First-principles data

| Formula | Symmetry | Functional | Total magnetic moment per atom [μB/atom] |
|---|---|---|---|
| cubic CdNpF₆ | Fm-3m | r²SCAN+U | 0.38 |
| cubic Ac₂CoMnO₆ | Fm-3m | r²SCAN+U | 0.60 |
| tetragonal Ti₄Co₅In | P4/mmm | r2SCAN | 0.42 |
| FrFe(SO4)2 | P-3 | r²SCAN+U | 0.00 |
| trigonal NaPuVCl₆ | P-31c | r²SCAN+U | 0.00 |
| monoclinic FeRuSb₄ | P2/m | r2SCAN | 0.00 |
| Cs2SrFeBr6 | C2/m | r²SCAN+U+rVV10 | 0.00 |
| Sc12Co6Rh | Im-3 | r2SCAN | 0.03 |
| tetragonal VMoPd₄ | P4/mmm | r2SCAN | 0.00 |
| orthorhombic Na₃PuO₄ | Cmmm | r²SCAN+U | 0.00 |
| tetragonal Tl₂CuSnS₄ | I-4 | r²SCAN+rVV10 | 0.00 |
| cubic HfCoRhZn | F-43m | r2SCAN | 0.00 |
| MoMnFe2 | F-43m | r2SCAN | 1.48 |
| orthorhombic LiMnS₂ | Pnnm | r2SCAN | 0.00 |
| rhombohedral NiPd₃Se₆ | R3 | r2SCAN | 0.00 |
| hexagonal PuOs₂ | P6₃/mmc | r2SCAN | 1.36 |
| monoclinic Y₃Zn₄In₂ | C2/m | r2SCAN | 0.06 |
| monoclinic MnTi₆S₁₂ | C2/m | r2SCAN | 0.18 |
| trigonal ScCrBr₆ | P-31c | r²SCAN+U+rVV10 | 0.00 |
| monoclinic Rb₂PaOs₃O₁₂ | C2 | r2SCAN | 0.00 |
| cubic Fe₅Al₈ | I-43m | r2SCAN | 0.00 |
| rhombohedral Co₃Ir₂ | R-3m | r2SCAN | 1.38 |
| Ag4Mn3O8 | R32 | r²SCAN+U | 0.60 |
| tetragonal SrFe₄Si₆ | I-42m | r2SCAN | 0.00 |